Crystal & Space group & System & Method & Volume [Å³ per atom] \\
\hline
AlWMo$_{2}$ & No. 10 & biaxially strained by +0.8% in the (100) plane & PET-OMat-S (machine-learned potential) & 15.8 \\
chalcopyrite ZnSiAs$_{2}$ & - & - & DFT (PBEsol) & 21.3 \\